{"formula": "TaCoTe5 (tantalum cobalt telluride)", "sg": "Cmcm", "xc": "rVV10", "formation enthalpy [eV per atom]": -0.17}
{"formula": "Ti4FeRh", "sg": "P4/mmm", "case": "-1% uniaxial strain along [110]", "xc": "MS-PBEl", "mean atomic volume [Å3/atom]": 14.7}
{"formula": "ordered W0.5Mo0.5Te2", "sg": "Amm2", "xc": "HSE06 hybrid DFT", "calculated direct gap Eg,dir [eV]": 1.472}
{"formula": "BrF3Ge", "sg": "Cmc2_1", "case": "at p = 3 GPa", "xc": "r2SCAN+D3(BJ)", "me* [m_e]": 0.52}
{"formula": "Li2NiBr5", "sg": "Cm", "case": "-0.8% biaxial strain in the (010) plane", "xc": "r2SCAN meta-GGA", "maximum spin magnetic moment on a single atom [μ_B]": 0.715}
{"formula": "Ta-Ir-Zn compound Ta4IrZn3", "sg": "Pmmm", "xc": "DFT (PBEsol)", "calculated bandgap energy [eV]": 0.00}
{"formula": "CaAl2As2 (calcium aluminum arsenide)", "sg": "R-3m", "xc": "r2SCAN meta-GGA", "hole eff. mass (directional harmonic avg.) [m_e]": 0.196}
{"formula": "Fe3AlB4 (iron aluminum boride)", "sg": "Pmmm", "xc": "PET-OMat-S (machine-learned potential)", "isotropic shear modulus μ (Hill approximation) [GPa]": 104.1, "Young's modulus E in the Hill approximation [GPa]": 269.6, "ν_VRH": 0.295, "longitudinal sound speed in the polycrystalline material [km/s]": 7.787, "transverse wave speed cT in a polycrystalline solid [km/s]": 4.200, "ΘD (elastic) [K]": 687.7}
{"formula": "Mg2Sc2O5 (magnesium scandium oxide)", "sg": "P6_3/mmc", "case": "-4.5% [1-100] uniaxial strain, lateral dimensions fixed", "xc": "HSE06 hybrid DFT", "calculated bandgap energy [eV]": 4.54}
{"formula": "Al2Mg2S3Te2", "sg": "P-3m1", "xc": "rev-vdW-DF2", "mean atomic volume [Å3/atom]": 24.1}
{"formula": "Zr-Ni-Au compound Zr2NiAu", "sg": "Pmc2_1", "xc": "DFT-LDA", "remark": "doubtful: it includes the strain energy of another functional's geometry", "formation enthalpy [eV per atom]": -0.48}
{"formula": "sulvanite-type Cu3Se4V", "case": "initial space group P-43m", "xc": "DFT (PBEsol)", "mean atomic volume [Å3/atom]": 21.1}